Simulation summary

Formula; Symmetry; Case; Method; Remark; Result
La6PS5; C2/m, monoclinic; -; DFT-PBEsol; -; bulk elastic modulus 88 GPa
In2AgAsTe2; I-4m2, tetragonal; -; optB88-vdW; -; volume 33 Å³ per atom
In2PbF4; -; sheet; r2SCAN+rVV10; -; E_vac − E_CBM 2.6 eV
Pt12HfIn7 intermetallic; P-6m2, hexagonal; close dopant pair; optB88-vdW; doubtful: it includes the strain energy of another functional's geometry; energy of the pair relative to the two isolated defects -0.392 eV